First-principles data

## SnMn2S6 (#12)
r2SCAN+rVV10 results
volume: 19.9 Å³ per atom

## Nb2Pd4Pt (C2/m)
r2SCAN results
permittivity at 633 nm (ε1): 11
permittivity at 633 nm (ε2): 27